Simulation summary

r²SCAN run on Si2GeN4 in P1, Sb substituting for Ge (site 2 of 4), 1 in 4 finished: total spin magnetic moment of the cell = 1 Bohr magnetons, maximum site-projected spin moment = 0.245 Bohr magnetons